At the transition-state theory on HSE06-D3(BJ)//r²SCAN+rVV10 level, the reaction Ge2H6(g) → Ge2H5* + H* (dissociative adsorption; Ge2H5 goes to the Ge atom and H to the Si atom) at neighbouring atoms of two dimers in one row (bare Si and bare Ge) on clean Si(001)-2x1 (surface supercell of 2.36 nm²) (remark: r2SCAN+rVV10 missed its lab check on barriers) shows a log10 of the rate of crossing the barrier in s⁻¹ (from the gas at 1 Torr, per free site, 400 °C) of 4.2, a log10 of the rate of crossing the barrier in s⁻¹ (from the gas at 1 Torr, per free site, 600 °C) of 3.5, a log10 of the rate of crossing the barrier in s⁻¹ (from the gas at 1 Torr, per free site, 800 °C) of 3.1, a log10 of the rate of crossing the barrier in s⁻¹ (from the gas at 1 Torr, per free site, 1000 °C) of 2.8, a log10 of the rate constant of crossing the barrier in s⁻¹ (from the adsorbed state, 400 °C) of 9.0 and a log10 of the rate constant of crossing the barrier in s⁻¹ (from the adsorbed state, 600 °C) of 9.6. At the r²SCAN+rVV10 level, 1T-PtSe2 monolayer, free-standing, with one top-side Se point vacancy and one Ru atom (adsorbed from above, 47-atom sheet supercell) shows a highest filled level relative to the vacuum (on the atom's side) of -5.33 eV and a lowest empty level relative to the vacuum (on the atom's side) of -4.28 eV. At the detailed balance with unit sticking on rev-vdW-DF2 level, WO3 adsorbed on W(110) (remark: this method missed its lab check on binding energies) shows a log10 of the desorption rate constant in s⁻¹ (200 °C) of -46.1, a log10 of the desorption rate constant in s⁻¹ (300 °C) of -35.0 and a log10 of the desorption rate constant in s⁻¹ (400 °C) of -27.3. According to LAK ΔSCF on r²SCAN geometries, an O atom (of a hydroxyl; neighbours In at 2.27 Å (which has 6 O), In at 2.32 Å (6 O), In at 2.44 Å (5 O); H at 1.004 Å; 1.0 Å from the defect) at interstitial H (charge -1; as a hydroxyl; nearest metals Ga at 2.5 Å, In at 2.5 Å, In at 2.6 Å, In at 2.7 Å and Zn at 2.8 Å) in amorphous oxide with a metal composition of In:Ga:Zn = 1:1:4 (remark: a learned potential made the glass; it may ionize in a larger cell; metals trap two of the electrons, and in HSE06 such forms are almost never as stable as charge +1; includes a lasting rearrangement of the glass; without the cell's charged background, about 0.2 eV higher per unit of positive charge) has a core-level O 1s binding-energy shift (relative to its element's mean in the defect-free film) of 0.61 eV. At the r²SCAN level, a C vacancy near the interface of SiO2 on 4H-SiC(11-20) (3.8 Å past interface 2 into 4H-SiC, position bonded to 4 silicon atoms) (remark: one site in one model; includes a wider rearrangement of the stack; the carrier is trapped on other atoms nearby; the same calculation in HSE06 missed its lab check) shows an effective correlation energy U (charge -1) of -0.24 eV and an effective correlation energy U (charge -2) of 1.17 eV. At the HSE06-D3//r²SCAN+rVV10 level, SiCl4 on unpassivated MgO(100) (undissociated, 0.71 molecules/nm²) (remark: not checked against measurements; a bond of the surface opens) shows an adsorption energy (negative if bound) of -2.01 eV. At the rev-vdW-DF2 level, an ordered monolayer of the thiol C10H5F17S (R-SH → RS* + ½ H2, R = 1H,1H,2H,2H-perfluorodecyl) on clean Cu(111) (areal density 3.04 nm⁻², 1-molecule supercell) (remark: this kind of calculation missed its lab check; without the metal adatoms that real thiolates bind) shows a monolayer thickness (from the uncoated surface's top atom to the molecules', not counting H) of 12.1 Å. At the PBE0-D3(BJ)/SMD//B3LYP-D4 level, Si–Si bond breaking by HF attack on Si(SiH3)2(OH)-SiH3 in water (cluster model for Si) (1 further explicit water, etchant at 1 mol/L, associative path) (remark: this method missed its lab check; a lower path may exist) shows a Gibbs energy barrier at 25 °C (largest rise from the reactants or any minimum reached first) of 148.9 kJ/mol and a log10 of the Eyring rate per bond in s⁻¹ (25 °C, 1 mol/L of etchant) of -13.3.